Calculated properties

TaSnTe4 (P2/m) by PBE+D3(BJ) -> electronic density of states at the Fermi level N(E_F) 0.439 states/eV per atom
monoclinic In9Pb (C2), lattice parameters set to PbSn9 values by PBE+D3 (remark: doubtful) -> electronic density of states at the Fermi level N(E_F) 0.486 states/eV per atom
cubic HfN (Fm-3m), lattice parameters set to TiN values by DFT-PBE -> electronic density of states at the Fermi level N(E_F) 0.244 states/eV per atom, avg. Fermi velocity v_F 13.04 10⁵ m/s
δ-TaN (Fm-3m) by DFT-PBEsol -> electronic density of states at the Fermi level N(E_F) 0.410 states/eV per atom, avg. Fermi velocity v_F 9.595 10⁵ m/s, G_VRH 131.4 GPa, polycrystalline Young's modulus (Hill) 351.3 GPa, elastic constant C11 787.2 GPa, elastic constant C12 146.0 GPa; vs lab value: TaN (hcp): Young's modulus = 575.6 GPa
tetragonal SnZnAu2Te4 (I-42m) by DFT-r2SCAN -> electronic density of states at the Fermi level N(E_F) 0.134 states/eV per atom
monoclinic Al4Mg3 (C2/m), biaxially strained by +1% in the (001) plane by rev-vdW-DF2 -> electronic density of states at the Fermi level N(E_F) 0.387 states/eV per atom
hexagonal TaC (P6_3/mmc), P = 10 GPa by optB86b-vdW -> electronic density of states at the Fermi level N(E_F) 0.315 states/eV per atom, avg. Fermi velocity v_F 6.325 10⁵ m/s
hexagonal SnHgN2 (P-6m2) by LAK (remark: doubtful) -> electronic density of states at the Fermi level N(E_F) 0.297 states/eV per atom
trigonal CuMgSe2 (P3m1), strained +1.5% in shear between [11-20] and [0001] by PW91 -> electronic density of states at the Fermi level N(E_F) 0.604 states/eV per atom, avg. Fermi velocity v_F 3.217 10⁵ m/s
tetragonal FeScLa2O6 (P4/mmm), P = 5 GPa by DFT-PBEsol -> electronic density of states at the Fermi level N(E_F) 0.362 states/eV per atom, near-E_F spin polarization -79.65 %
Te (Pm-3m), -2.4% biaxial strain in the (001) plane by DFT-PBE (remark: doubtful) -> electronic density of states at the Fermi level N(E_F) 0.555 states/eV per atom, strain energy 15.73 meV/atom